DFT results

Q: What does r2SCAN give for SnInAg₂Ba [Imm2]?
A: The electronic density of states near the Fermi level (within about 0.2 eV) is 0.400 states/eV per atom.

Q: What does r2SCAN give for Al₃ZrHf₁₂ [P4/mmm]?
A: The a-axis length is 4.364 Å and the c is 17.50 Å.

Task: estimate the SG4 result for CuZr₂Ge₄ [Cmcm] (remark: doubtful: it includes the strain energy of another functional's geometry).
Answer: ΔE_f -0.68 eV atom⁻¹

Q: What does r2SCAN give for Pd₆TaSc [P4/mmm]?
A: The volume per atom is 15.5 Å^3/atom.

Q: What does r2SCAN give for Cd₅STeSe₃ [Pm]?
A: The average distance from Te to its 4 nearest neighbors is 2.792 Å and the average distance from Se to its 4 nearest neighbors is 2.660 Å.

Q: What does HSE06 give for a (112̄0)-oriented Cu₂Co surface [P6̄m2] (d_slab = 7.4 Å)?
A: The calculated band gap is 0.00 eV.

Q: What does LDA give for the (010) surface of NaCa3Bi2H [Immm] (9.4 Å film) (remark: doubtful: it includes the strain energy of another functional's geometry)?
A: The specific surface energy is 0.78 J/m2.

Q: What does PBEsol give for ZrHf₃Y₃LaO₁₄ [R3̄m]?
A: The excess enthalpy over a mechanical mixture of R3̄m LaY₃Hf₄O₁₄ and R3̄m LaY₃Zr₄O₁₄ is 0.683 meV atom⁻¹.

Q: What does M06-SX give for a neutral native Ba interstitial (Baᵢ) in Ga₃Ba₂Si [P6̄m2] (calculated in a cell of 24 atoms)?
A: The electronic density of states near the Fermi level (within about 0.4 eV) is 0.320 states/eV per atom.

Q: What does optB88-vdW give for an As-for-Se substitution (As_Se) (next to 3 Pt) in PtHfS₂Se₂ [P3m1] (substituted fraction x = 1/8) (remark: doubtful: the moment doesn't fit the electron count, so bands are partly filled on this k-mesh)?
A: The total magnetic moment per cell is 0.805 Bohr magnetons and the maximum site-projected spin moment is 0.123 Bohr magnetons.

Q: What does vdW-DF-cx give for a 2D sheet of Sn₂TaS₄Se₂ [Cm] (1-layer) (remark: doubtful: it includes the strain energy of another functional's geometry)?
A: The ΔE_f is -0.56 eV atom⁻¹.

Q: What does r2SCAN give for Ga₃InZn₄Zr₈ [Immm] (remark: doubtful: it includes the strain energy of another functional's geometry)?
A: The ΔE_f is -0.42 eV atom⁻¹.

Q: What does PBEsol give for Fe₅SbAs₃ [Imm2]?
A: The volume per atom is 13.8 Å^3/atom.

Q: What does r²SCAN+D3(BJ) give for a 2D sheet of VOBr₂ (vanadium oxydibromide) [Immm] (3L)?
A: The ionization potential is 6.60 eV.

Q: What does HSE06 give for Fe3CoNi [P4mm]?
A: The calculated band gap is 0.00 eV.

Q: What does HSE06 give for a Se-for-O substitution (Se_O) (site 3 of 3) in AlWO₄ [C2/m] (substituted fraction x = 1/24)?
A: The calculated widest gap in the density of states around E_F is 2.015 eV and the calculated highest occupied to lowest unoccupied eigenvalue gap is 2.015 eV.

Q: What does r2SCAN give for Ti4NiGe3 [I4/mcm] (remark: doubtful)?
A: The Hill shear modulus is 58.39 GPa, the Young's modulus E in the Hill approximation is 154.2 GPa, the C11 is 247.5 GPa, the C12 is 103.3 GPa, the C13 is 76.77 GPa and the C33 is 277.0 GPa.

Task: estimate the SOGGA result for the (100) surface of CoTi2Ge2 [P4/mbm] (12.1 Å film).
Answer: electron work function 3.92 eV

Task: estimate the r2SCAN result for Ag8In3 [C2/m].
Answer: electronic density of states near the Fermi level (within about 0.4 eV) 0.265 states/eV per atom

Task: estimate the optPBE-vdW result for a (001)-oriented AlTi₂O₅ surface [Cmcm] (d_slab = 4.8 Å).
Answer: electron work function 3.81 eV

Task: estimate the PBEsol result for Ga₃AlMn₁₂ [Im3̄m].
Answer: calculated density 8.066 g/cm³, ⟨d_NN⟩ 2.534 Å, a-axis length 7.170 Å, average distance from Ga to its 12 nearest neighbors 2.535 Å and average distance from Al to its 12 nearest neighbors 2.536 Å

Task: estimate the PBEsol result for Sn₆SSe₅ [C2/m] (remark: without LO-TO splitting).
Answer: top zone-centre optical mode 159 cm-1

Task: estimate the r²SCAN+SOC result for UAs (uranium arsenide) [Fm3̄m].
Answer: electronic density of states near the Fermi level (within about 0.4 eV) 1.507 states/eV per atom

Q: What does PBEsol give for Ba₄SbBr₅ [C2/m]?
A: The electron effective mass is 0.70 m0.

Q: What does GW (G₀W₀@r²SCAN) give for Cd₂ZnBe₃Se₃Te₃ [P31m]?
A: The calculated band gap is 2.61 eV.

Task: estimate the r2SCAN result for a neutral Ga vacancy defect (Vac_Ga) (site 3 of 4) in Ga₄In₃AsSb₆ [Cm] (calculated in a cell of 42 atoms).
Answer: maximum site-projected spin moment 0.136 Bohr magnetons

Q: What does r2SCAN give for Cr substituting for Nb in Nb3Ir [Pm-3n] (1 in 24) (remark: doubtful)?
A: The total magnetic moment per cell is 1.775 Bohr magnetons.

Task: estimate the r²SCAN+D3(BJ) result for a 2D sheet of ThSrBr₆ [Pmma] (1-layer).
Answer: ⟨d_NN⟩ 3.041 Å, geometric thickness (center to center of the outermost atoms) 9.649 Å, a-axis length 4.361 Å and b 9.249 Å

Task: estimate the HSE06 result for monoclinic Lu2O3 [C2/m].
Answer: calculated widest gap in the density of states around E_F 5.718 eV and calculated highest occupied to lowest unoccupied eigenvalue gap 5.718 eV
Experimentally, Lu2O3 (cubic, Ia-3) has a band gap of 5.8 eV.

Task: estimate the HSE06+D3(BJ) result for PdSeS [P3m1].
Answer: electronic density of states near the Fermi level (within about 0.4 eV) 0.202 states/eV per atom

Task: estimate the WC result for a (112̄0)-oriented CuYP surface [P6̄m2] (d_slab = 11.7 Å).
Answer: electron work function 3.81 eV

Task: estimate the SevenNet-l3i5 (machine-learned potential) result for Sc8ZrN6 [R-3].
Answer: C44 36.90 GPa and Poisson's ratio (Voigt–Reuss–Hill average) 0.322